Simulation summary

3C-SiC in F-43m, Ru on Si's site, neutral; r²SCAN; nearest-neighbor Ru–C distance (4 C atoms): 1.99 angstrom; longitudinal force constant ΦL(Ru–C) for the 4 C atoms nearest to Ru: 10.3 eV/Å²